PBEsol ΔSCF on r²SCAN+rVV10 geometries run on bare α-Al2O3(0001), C atom (bonded to H and 2 C; one of 5 alike) of intact adsorbed aniline, coverage 0.73 per nm² finished: C 1s XPS binding energy referred to the vacuum level of the surface before adsorption and calibrated to a single measured peak = 290.76 eV
HSE06 ΔSCF on r²SCAN+rVV10 geometries run on fluorinated monoclinic HfO2(-111) surface (18.3 F/nm²), C atom (bonded to 3 H and C; one of 2 alike) of intact adsorbed iPrOH, surface coverage 0.76 nm⁻² (remark: its lab check passed, but had no case like this; the surface is metastable, as it has a lower form; a bond of the surface opens) finished: C 1s XPS binding energy referred to the vacuum level of the surface before adsorption and calibrated to a single measured peak = 291.08 eV
PBEsol ΔSCF on r²SCAN+rVV10 geometries run on Ru(0001) with a quarter monolayer of atomic oxygen adsorbed at hcp hollows in a (2×2) arrangement, C atom (bonded to H and 2 C, and to Ru of the surface; one of 4 alike) of intact adsorbed benzaldehyde, surface coverage 0.99 nm⁻² (remark: its lab check passed, but had no case like this; a bond of the surface opens) finished: C 1s core-level binding energy (CLBE, Fermi-level reference, aligned to one measured peak) = 284.05 eV
r²SCAN ΔSCF on r²SCAN+rVV10 geometries run on pristine NiAl (110) facet, C atom (in CF2; bonded to 2 F, and to Ni of the surface) of reacted CF3 (split into CF2 (on Ni) and F (on Al)), surface coverage 1.08 nm⁻² (remark: its lab check passed, but had no case like this; other products may be lower) finished: C 1s core-level binding energy (CLBE, Fermi-level reference, aligned to one measured peak) = 287.25 eV
r²SCAN ΔSCF on r²SCAN+rVV10 geometries run on adsorbate-free Ir (111) facet, C atom (bonded to 3 H and Si; one of 3 alike) of intact adsorbed SiMe3(NMe2), surface coverage 0.98 nm⁻² (remark: its lab check passed, but had no case like this) finished: C 1s core-level binding energy (CLBE, Fermi-level reference, aligned to one measured peak) = 283.75 eV
PBEsol ΔSCF on r²SCAN+rVV10 geometries run on pristine RuAl (110) facet, C atom (in CH3; bonded to 3 H, and to 2 Ru of the surface) of reacted AlMe2(OiPr) (split into C4H10AlO (on Al and Ru) and CH3 (on Ru)), surface coverage 1.00 nm⁻² (remark: its lab check passed, but had no case like this; other products may be lower) finished: C 1s core-level binding energy (CLBE, Fermi-level reference, aligned to one measured peak) = 284.04 eV
r²SCAN ΔSCF on r²SCAN+rVV10 geometries run on F-covered Si(100)-p(2×1) with all dimers doubly occupied (one F per dimer Si), C atom (in CH3; bonded to 3 H, and to Si of the surface) of reacted GaMe3 (split into C2H6Ga (on Si) and CH3 (on Si)), surface coverage 0.85 nm⁻² (remark: its lab check passed, but had no case like this; other products may be lower) finished: C 1s XPS binding energy referred to the vacuum level of the surface before adsorption and calibrated to a single measured peak = 289.64 eV
r²SCAN ΔSCF on r²SCAN+rVV10 geometries run on pristine (010) facet of Pnma NiSi (smallest lattice constant b), C atom (in C2H6Al; bonded to 2 H and Al, and to Si of the surface) of reacted AlMe3 (split into C2H6Al (on Ni and Si) and CH3 (on Si)), surface coverage 0.89 nm⁻² (remark: its lab check passed, but had no case like this; the thin slab distorts; the surface is metastable, as it has a lower form; other products may be lower) finished: C 1s core-level binding energy (CLBE, Fermi-level reference, aligned to one measured peak) = 282.37 eV
PBEsol ΔSCF on r²SCAN+rVV10 geometries run on α-cristobalite SiO2(101) with 4.9 single silanols per nm², C atom (in C12H16HfN; bonded to 3 H and C; one of 2 alike) of the adsorbed product of the step O-Hf(MeCp)2(OMe)* + NH3 → O-Hf(MeCp)2(NH2)* + MeOH (earlier: Hf(MeCp)2Me(OMe) binds at O-H and loses Me as CH4), coverage 0.61 per nm² (remark: its lab check passed, but had no case like this; the product may have lower forms) finished: C 1s XPS binding energy referred to the vacuum level of the surface before adsorption and calibrated to a single measured peak = 290.77 eV
PBEsol ΔSCF on r²SCAN+rVV10 geometries run on amorphous InGaZnO4 with 6.9 OH per nm², C atom (in a molecule with no bond to the surface; bonded to 3 H and N; one of 2 alike) of intact adsorbed SiMe3(NMe2), coverage 0.86 per nm² (remark: its lab check passed, but had no case like this; one small patch, and a learned potential made the glass; the surface is metastable, as it has a lower form) finished: C 1s XPS binding energy referred to the vacuum level of the surface before adsorption and calibrated to a single measured peak = 290.45 eV
RPBE ΔSCF on r²SCAN+rVV10 geometries run on gaseous pentamethylcyclopentadiene (C5Me5H), C atom (bonded to 3 H and C; C-C 1.49 Å; the higher in binding energy of 2 such; one of 2 alike), single molecule in vacuum finished: C 1s core ionization energy (vacuum-level reference, calibrated using one measured peak) = 290.30 eV, carbon 1s core-electron binding energy shift (ΔCEBE) from C bonded to 4 H in gaseous CH4 = -0.54 eV
r²SCAN ΔSCF on r²SCAN+rVV10 geometries run on adsorbate-free Mo (110) facet, C atom (in C6H5S; bonded to H and 2 C, and to Mo of the surface; C-C 1.43 to 1.44 Å, C-surface Mo 2.55 Å; one of 2 alike) of reacted PhSH (split into C6H5S (on Mo) and H (on Mo)), surface coverage 0.89 nm⁻² (remark: its lab check passed, but had no case like this; other products may be lower) finished: C 1s core-level binding energy (CLBE, Fermi-level reference, aligned to one measured peak) = 284.68 eV
PBEsol ΔSCF on r²SCAN+rVV10 geometries run on adsorbate-free W (110) facet, C atom (in C8H23N4Ti; bonded to 3 H and N; one of 6 alike) of reacted Ti(NMe2)4 (split into C8H23N4Ti (on W) and H (on W)), surface coverage 0.88 nm⁻² (remark: its lab check passed, but had no case like this; other products may be lower; the hole is probably overscreened in this small cell; a charge-transfer final state, so the main line may lie higher) finished: C 1s core-level binding energy (CLBE, Fermi-level reference, aligned to one measured peak) = 286.37 eV
PBEsol ΔSCF on r²SCAN+rVV10 geometries run on bare Cu(111), C atom (in CH3Zn; bonded to 3 H and Zn) of reacted ZnMe2 (split into CH3Zn (on Cu) and CH3 (on Cu)), coverage 1.14 per nm² (remark: its lab check passed, but had no case like this; other products may be lower; the hole is probably overscreened in this small cell) finished: C 1s core-level binding energy (CLBE, Fermi-level reference, aligned to one measured peak) = 283.23 eV
r²SCAN ΔSCF on r²SCAN+rVV10 geometries run on bare (-111) surface of monoclinic ZrO2, C atom (bonded to 3 H and N; one of 5 alike) of intact adsorbed HfCp(NMe2)3, surface coverage 0.75 nm⁻² (remark: its lab check passed, but had no case like this) finished: C 1s XPS binding energy referred to the vacuum level of the surface before adsorption and calibrated to a single measured peak = 290.24 eV
PBEsol ΔSCF on r²SCAN+rVV10 geometries run on hydroxylated (0001) slab of wurtzite ZnO (bridging OH: 5.6 nm⁻²), C atom (in C2H6In; bonded to 3 H and In; one of 2 alike) of the adsorbed product of the step O-H* + InMe3 → O-InMe2* + CH4, surface coverage 0.92 nm⁻² (remark: its lab check passed, but had no case like this; the slab has an unscreened polarization field; the slab's own field lowers the top's lines by roughly 0.2 eV against the substrate's; the product may have lower forms) finished: C 1s XPS binding energy referred to the vacuum level of the surface before adsorption and calibrated to a single measured peak = 287.18 eV